DFT results

## magnesium oxide (MgO) (space group Fm-3m), O-site S
r²SCAN with HSE06 band edges results
remark: a further charge may be stable
highest stable charge: 1 e
lowest stable charge: 0.00 e

## COOH adsorbed on Si-terminated PtSi(011) (axes b < a < c)
RPBE//rev-vdW-DF2 results
remark: the same calculation in rev-vdW-DF2 missed its lab check
formation energy (against H2O(g), CH4(g) and H2(g)): 1.92 eV

## one Y atom on free-standing graphene with a divacancy, at the transition state for passing through
r²SCAN+rVV10 results
distance from the sheet's mid-plane: 0.00 Å
Bader charge of Y: 1.93 e
Hirshfeld moment of Y: 0.08 μB
net spin moment: 1 μB
shortest Y-C distance: 2.14 Å
deformation energy of the sheet: 4.71 eV

## F–Zr pair (neutral atoms, isolated), lowest electronic state found, positive if the Zr end is positive
scalar-relativistic r²SCAN results
dipole moment (0.45 Å apart): 3.18 D
dipole moment (0.5 Å apart): 2.97 D
dipole moment (0.6 Å apart): 1.58 D
dipole moment (0.7 Å apart): -2.00 D
dipole moment (0.8 Å apart): -2.58 D
dipole moment (0.9 Å apart): -3.17 D